DFT results

- triclinic Cu$_{3}$Nb$_{2}$O$_{8}$ in No. 2: PBEsol+DMFT (remark: not the ground state) largest lasting moment of a d shell in the paramagnet 0.932 μB, largest instantaneous moment of a d shell 0.980 μB
- Rh$_{2}$In$_{2}$Sn, slab model of the (10-10) surface, slab thickness of about 8 Å, indexed in the ordered cell, In atoms nearest the surface replaced with Pb: PBEsol+DMFT largest lasting moment of a d shell in the paramagnet 0.052 μB, largest instantaneous moment of a d shell 1.146 μB, mass enhancement of the quasiparticles 1.079
- monoclinic PtNiSb$_{4}$ in No. 10, Pt$_{Sb}^{×}$ center (next to 2 Ni, 1 Pt and 1 Sb), 24 atoms per supercell: PBEsol+DMFT largest lasting moment of a d shell in the paramagnet 0.050 μB, largest instantaneous moment of a d shell 0.986 μB
- tetragonal Mg$_{2}$ZrFeRh$_{4}$ in No. 123, Ca$_{Mg}$ center (site 2 of 2), site fraction 1/8: PBEsol+DMFT largest lasting moment of a d shell in the paramagnet 2.990 μB, largest instantaneous moment of a d shell 3.112 μB